Simulation summary

## ordered SnSTe0.5Se0.5, sheet
LDA results
remark: doubtful: it includes the strain energy of another functional's geometry
alloy formation energy referenced to the corresponding SnSSe and SnSTe sheets: 2.956 meV atom⁻¹

## Sn3S3TeSe2, sheet
PBE+D3(BJ) results
remark: doubtful: it includes the strain energy of another functional's geometry
alloy formation energy referenced to the corresponding SnSSe and SnSTe sheets: -1.360 meV atom⁻¹